First-principles data

orthorhombic La₂MnIr₃Si₄ in C222, As(Si) defect (site 3 of 3), site fraction 1/12
functional: HSE06
remark: doubtful
substitution energy: -0.4 eV

trigonal AgZn₇Ga₄ in P3̄m1, V(Ga)⁰ defect (site 2 of 2), 48-atom cell, chemical potentials of the pure elements
functional: HSE06
remark: doubtful: it includes the strain energy of another functional's geometry
energy of formation: 0.2 eV

Ti4Ru in R-3m, (11-20) surface, 8.8 Å film
functional: vdW-DF-cx
workfunction: 4.4 eV

triclinic Ti₂NiAs in P1̄, P(As) defect, site fraction 1/8
functional: HSE03
DOS near EF (about ±0.4 eV): 0.591 states/eV per atom